According to HSE06, interstitial O near the interface of amorphous Al2O3 on amorphous SiO2 (2.0 Å into the amorphous Al2O3 from interface 1, bonded to 1 Al + 1 O at charge +1, bonded to 3 Al at charge -2) (remark: one site in one model; a metastable level; includes a wider rearrangement of the stack; not converged with the cell's size; its depth differs with its charge; this method missed its lab check) has an ε(0/-1) − E_VBM, a-Al2O3 of 1.65 eV, an E_CBM(a-Al2O3) − ε(0/-1) of 3.79 eV, an ε(0/-1) − E_VBM, a-SiO2 of 2.16 eV, an E_CBM(a-SiO2) − ε(0/-1) of 5.31 eV, an ε(-1/-2) − E_VBM, a-Al2O3 of 1.48 eV and an E_CBM(a-Al2O3) − ε(-1/-2) of 3.96 eV.